* C₁₄H₈Se₂ [P2₁/c], at a pressure of 6 GPa: LDA theoretical lowest direct band-gap energy E_dir 1.988 eV
* LuAlB₂O₆ [R-3]: WC theoretical lowest direct band-gap energy E_dir 5.716 eV